First-principles data

With r²SCAN, we obtain for CuGeO$_{3}$ (P2$_{1}$/c) a magnetic moment per atom of 0.00 μ_B/atom.
Calculations on V$_{Al}$ in defect chalcopyrite CdAl$_{2}$Te$_{4}$ (2b site (0, 0, 0.5)) with r2SCAN+rVV10 with HSE06 band edges (remark: further charges may be stable) yield a charge-state transition level (0/−) referenced to the VBM of 0.56 eV, a charge-state transition level (0/−) under the CBM of 2.01 eV, a charge-state transition level (2−/3−) referenced to the VBM of 1.75 eV and a charge-state transition level (2−/3−) under the CBM of 0.83 eV.
Calculations on the (110) surface of EuNiSi2 (Cmcm) (ending in Eu over Si) with r²SCAN yield a μ$_{loc}$ (topmost Eu atoms) of 6.80 μB.
Calculations on N$_{Te}$ in AgGaTeSe (Cc) (growth conditions most conducive to defect formation) with r2SCAN+rVV10 with HSE06 band edges yield a charge-state 0 formation energy (E$_{F}$ at the VB maximum) of 3.13 eV and a charge-state -1 formation energy (E$_{F}$ at the VB maximum) of 3.16 eV.
Calculations on In on Zn's site in Zn3InGaO6 (R3m) (site 3a at 0 0 0.52, in the growth that favours it most) with r2SCAN with HSE06 band edges yield a defect formation energy at mid-gap of -0.99 eV.
Calculations on V on In's site in In2MoO6 (P42/mnm) with r2SCAN with HSE06 band edges (remark: further charges may be stable; Its formation energy is below zero at every Fermi level, so either the crystal takes up this defect in bulk, or a competing phase that would limit it isn't listed) yield a 0–0 transition energy for hole capture starting from charge state +1 of 2.11 eV, a structural relaxation energy after a defect of charge +1 captures a hole of 0.76 eV, an average phonon energy for hole capture in charge state +1 of 62 meV, a lower bound on the HR factor for hole capture at charge +1 of 12.3, a classical activation energy for non-radiative capture of a hole by the defect with charge +1 of 0.59 eV and an emission maximum assuming radiative hole capture by a center of charge +1 of 1.35 eV.
Calculations on As$_{Se}$ in orthorhombic FeSe$_{2}$ (growth conditions most conducive to defect formation) with r2SCAN with HSE06 band edges (remark: further charges may be stable) yield a defect formation energy at mid-gap of 0.69 eV.
Calculations on a dilute Ga solute in TiGeSi (C2/c) with r²SCAN (remark: it replaces Si) yield a solution energy referenced to the solute chemical potential at saturation of 0.04 eV and a ΔV of 3.6 Å³ per solute atom.
Calculations on H$_{i}$ in tilasite (CaMg(AsO$_{4}$)F) with r2SCAN with HSE06 band edges yield a 0–0 transition energy for hole capture starting from charge state -1 of 4.18 eV, a structural relaxation energy after a defect of charge -1 captures a hole of 1.68 eV, an average phonon energy for hole capture in charge state -1 of 55 meV, a lower bound on the HR factor for hole capture at charge -1 of 30.7, a classical activation energy for non-radiative capture of a hole by the defect with charge -1 of 0.92 eV and an emission maximum assuming radiative hole capture by a center of charge -1 of 2.49 eV.
With RPA+ on HSE06's orbitals, we obtain for V$_{Si}$-mediated N$_{Si}$ diffusion in Si (net charge 0, unpaired electrons: 1) (remark: The program warned of excitonic_instability at the lowest form or on the highest hop, so an electronic state may not be the lowest; The program warned of gap_may_close and lost_moment; this method missed its lab check) a ΔE$_{m}$ for three-dimensional migration of 3.45 eV.
With r²SCAN, we obtain for the monoclinic SrNb$_{2}$O$_{6}$(10$\bar{1}$) surface (terminated by O (out of Nb$_{2}$O), with O, O, O, 2 Nb (out of Nb$_{2}$O) and O beneath, from the bulk band edges) an ionization potential of 8.02 eV.
With r2SCAN+rVV10, we obtain for the AgCuIn$_{2}$Te$_{2}$Se$_{2}$(11$\bar{1}$) surface (C2) (Ag-terminated, with Te beneath and, on the other side, Se-terminated, with In beneath) a mean specific surface energy of 0.45 J/m2 and a mean tensile surface stress τ (in-plane average) of 0.2 N/m.